DFT results

wurtzite GaN, Ge incorporated on the Ga sublattice next to Mn incorporated on the Ga sublattice, charge +1, spin 2, about C1 symmetry; HSE06; sum of Ga atomic spin populations: 0.09 electrons; sum of Ge atomic spin populations: 0.01 electrons; sum of Mn atomic spin populations: 3.84 electrons; sum of N atomic spin populations: 0.07 electrons
InGaZnO4 (P2/m), Li on Zn's site next to Mg on Zn's site, Ga and Zn ordered in rows, charge +1, spin 1, about Cs symmetry; DD-PBE0 on HSE06 geometries; sum of Ga atomic spin populations: -0.03 electrons; sum of In atomic spin populations: -0.01 electrons; sum of Li atomic spin populations: -0.01 electrons; sum of Mg atomic spin populations: 0.00 electrons; sum of O atomic spin populations: 2.04 electrons; sum of Zn atomic spin populations: 0.00 electrons
cubic GaP, Mg incorporated on the Ga sublattice next to a H interstitial, charge -1, spin 1/2, about Cs symmetry; PBEsol on HSE06 geometries (remark: this charge is never the stable one); sum of Ga atomic spin populations: 0.38 electrons; sum of H atomic spin populations: 0.18 electrons; sum of Mg atomic spin populations: 0.03 electrons; sum of P atomic spin populations: 0.41 electrons
β-Ga2O3 (C2/m), Ge on Ga's site next to Zn on Ga's site, charge +1, spin 1/2, on the Ga site with 4 O at a mean 1.84 Å and the Ga site with 4 O at a mean 1.84 Å, about C1 symmetry; DD-PBE0 on HSE06 geometries; sum of Ga atomic spin populations: -0.02 electrons; sum of Ge atomic spin populations: 0.00 electrons; sum of O atomic spin populations: 1.02 electrons; sum of Zn atomic spin populations: 0.00 electrons